DFT results

## α-cristobalite SiO2(101) with 4.9 single silanols per nm², etch step (*O)3Si(OCH3) + HF(g) → (*O)3SiF + CH3OH(g) (HF replacing OCH3), 1.63 nm² cell
HSE06-D3(BJ)//r²SCAN+rVV10 with a CCSD(T) cluster correction results
remark: r2SCAN+rVV10 missed its lab check on barriers
reaction barrier measured from the adsorbed initial state: 1.29 eV
transition-state energy minus the sum of the isolated reactant energies: 0.63 eV
reverse activation energy relative to the adsorbed products: 1.49 eV

## otherwise clean Si(001)-2×1, reaction PH* → P* + H* (decomposition of an adsorbed fragment; the group's H moves to a surface Si atom that is two bonds from its site) bridging the two atoms of one dimer (Si and Si), 2.36 nm² cell
rev-vdW-DF2//r²SCAN+rVV10 results
remark: r2SCAN+rVV10 missed its lab check on barriers; the path was followed in a higher electronic state
Ea: 0.86 eV
energy barrier of the reverse step: 0.75 eV